DFT results

Co4Fe4N in I4/mmm, no. 139, +1.2% [110]/[001] shear strain
functional: GGA-PBEsol
density of states N(E) averaged over approximately E_F ± 0.2 eV: 1.016 states/eV per atom
spin polarization P close to the Fermi level: -53.30 %
maximum local spin moment: 2.426 Bohr magnetons
strain energy E_s: 0.459 meV atom⁻¹
τ_shear: 1.191 GPa

platinum in R-3m, no. 166, +2% equibiaxial strain in (0001), other strain components zero
functional: PET-MAD-S 1.6 (machine-learned potential)
strain energy E_s: 18.26 meV atom⁻¹
average in-plane stress (tensile positive): 8.951 GPa